compound  symmetry  case  method  remark  result
TiV$_{2}$  #227  substitutional tantalum on the titanium site ($\mathrm{Ta_{Ti}}$), 1 out of 8  PET-OMAD-S (machine-learned potential)  -  energy of substitution -0.37 eV
Ag2TlAlS4  I-4  -  LDA  -  theoretical bandgap 0.41 eV
Zr$_{5}$Se$_{4}$  #87  -  PBEsol  without LO-TO splitting  ω$_{max}$(Γ) 237 1/cm
AgNi$_{2}$GaF$_{8}$  #65  neutral gallium-on-nickel antisite ($\mathrm{Ga_{Ni}}$), cell size N$_{atoms}$ = 24  PBEsol+DMFT  -  maximum PM-phase persistent d-shell moment 1.967 Bohr magnetons; largest equal-time local magnetic moment of any d shell 1.976 Bohr magnetons
In6PAs2Sb3  Cm  neutral In vacancy (site 4 of 6), 24-atom cell, from the pure elements  PBEsol  doubtful: it relaxed to a cell whose proportions differ from the given one's by over 8%  ΔE$_{f}$ 2.79 eV
La$_{3}$RhAl$_{3}$Ge$_{2}$(10-10) slab  #189  t$_{film}$ = 6.2 Å  HSE06  doubtful: it includes the strain energy of another functional's geometry  surface energy per unit area 1.07 J m⁻²
BeP2  C2/c  Br substituting for P (site 2 of 5), 1 in 32  HSE06  doubtful: it includes the strain energy of another functional's geometry  energy of substitution 2.50 eV
Mn2FeSn  F-43m  (110) surface, 8.4 Å film  PBEsol+DMFT  -  maximum PM-phase persistent d-shell moment 3.885 Bohr magnetons; largest equal-time local magnetic moment of any d shell 3.963 Bohr magnetons
Mg$_{5}$CdS$_{6}$(010) slab  #12  t$_{film}$ = 5.5 Å  WC  doubtful: it includes the strain energy of another functional's geometry  surface energy per unit area 1.21 J m⁻²
wolframite-type ZnWO$_{4}$  -  substitutional lutetium on the tungsten site ($\mathrm{Lu_{W}}$), 1 out of 4  DD-r2SCANH  doubtful: the k-mesh, or the interpolation on it, may be too coarse  theoretical energy of the lowest unoccupied state relative to the highest occupied state 0.765 eV
Co$_{3}$GaAl$_{2}$  #123  -  MACE-MPA-0 (machine-learned potential)  -  elastic stiffness c44 128.9 GPa; ν$_{H}$ 0.266; longitudinal acoustic velocity (polycrystalline average) 6.747 km/s; transverse sound velocity v$_{t}$ of the polycrystalline aggregate 3.809 km/s; θ$_{D}$ from the mean sound velocity 555.6 K
Sc2ZnN  Cmcm  (001) surface, 4.4 Å film  r2SCAN+D3(BJ)  -  near-Fermi-level density of states (DOS, window half-width ≈ 0.2 eV) 0.923 states/eV per atom
Sc$_{4}$ZrAg(101) slab  #123  t$_{film}$ = 9.3 Å  HSEsol  doubtful: it includes the strain energy of another functional's geometry  surface energy per unit area 1.53 J m⁻²
Mg$_{3}$Y$_{3}$AuAgCu  #143  neutral copper-on-magnesium antisite ($\mathrm{Cu_{Mg}}$), 27 atoms per supercell, pure elements as reference  HSE06  doubtful: it includes the strain energy of another functional's geometry  ΔE$_{f}$ 0.35 eV
GaAl2As2Sb  Imm2  (010) surface, 12.4 Å film  HSE12s  -  valence band maximum below the vacuum level 5.13 eV
Pt$_{5}$S$_{4}$Se$_{6}$  #156  -  LDA  doubtful: it relaxed to a cell whose proportions differ from the given one's by over 8%  formation energy per atom -0.46 eV per atom
wilkmanite (Ni3Se4)  C2/m  (001) surface, 5.3 Å film  PBEsol  -  near-Fermi-level density of states (DOS, window half-width ≈ 0.2 eV) 0.822 states/eV per atom
Y6Ga6SeS2  C2/m  -  PBEsol  -  formation energy per atom -1.27 eV per atom
PbSnSTe  #11  -  PET-MAD-S 1.6 (machine-learned potential)  -  volume 30.6 Å^3/atom
TaW$_{3}$Mo$_{2}$N$_{6}$  #8  neutral vacancy on the molybdenum sublattice ($\mathrm{V_{Mo}}$) (site 1 of 2), cell size N$_{atoms}$ = 36  HSE06  -  near-Fermi-level density of states (DOS, window half-width ≈ 0.4 eV) 0.304 states/eV per atom
PbSn2Te3  Immm  (010) surface, 9.5 Å film  HISS+SOC  -  valence band maximum below the vacuum level 4.47 eV
MoP(110) slab  #109  t$_{film}$ = 6.8 Å  BEEF-vdW  doubtful: it includes the strain energy of another functional's geometry  surface energy per unit area 1.98 J m⁻²
SiSTe  #14  -  rev-vdW-DF2  -  volume 28.7 Å^3/atom
NbVAl$_{6}$  #123  neutral vacancy on the aluminum sublattice ($\mathrm{v_{Al}}$) (next to 8 Al and 4 V), 32 atoms per supercell, pure elements as reference  HSE06  doubtful: it includes the strain energy of another functional's geometry  ΔE$_{f}$ 2.75 eV
Ga$_{2}$GeO$_{5}$  #58  substitutional phosphorus on the oxygen site ($\mathrm{P_{O}}$) (site 2 of 4), 1 out of 20  PBEsol  -  net spin magnetic moment per cell 1 Bohr magnetons; largest atomic spin magnetic moment 0.376 Bohr magnetons
GaN  -  film with its surfaces parallel to the (110) planes, roughly 8 Å in thickness, outermost Ga sites occupied by In  HSEsol  -  theoretical bandgap 0.00 eV
double perovskite La$_{2}$NiTiO$_{6}$(010) slab  -  t$_{film}$ = 11.1 Å  HSE06  -  net magnetization 0.20 μB per atom
NbAgIn$_{2}$  #123  substitutional magnesium on the silver site ($\mathrm{Mg_{Ag}}$), 1 out of 8  r²SCAN  -  a-axis lattice constant 4.372 Å; c 4.066 Å; average distance from the impurity site to the 12 nearest atoms 3.032 Å; volume change per atom 0.423 %
Sc3InGa2N6  Amm2  neutral Ga vacancy (site 2 of 2), 24-atom cell  r²SCAN  -  mean outward NN displacement Δr around the defect 0.196 Å; maximum host-atom displacement Δr$_{max}$ 0.251 Å
La2PdAgGe2  P-6m2  Au substituting for Ag, 11.1% Au  r²SCAN  -  a-axis lattice constant 4.418 Å; c 8.433 Å; average distance from the impurity site to the 3 nearest atoms 2.543 Å; volume change per atom -0.087 %
PuPt(001) slab  #63  t$_{film}$ = 4.2 Å  PBEsol  doubtful: differences from other cells or methods may come from unequal k-meshes, smearings or other settings  largest atomic spin magnetic moment 4.873 Bohr magnetons
InNiO$_{3}$(001) slab  #62  t$_{film}$ = 10.2 Å  PBEsol+DMFT  -  maximum PM-phase persistent d-shell moment 1.037 Bohr magnetons; largest equal-time local magnetic moment of any d shell 1.450 Bohr magnetons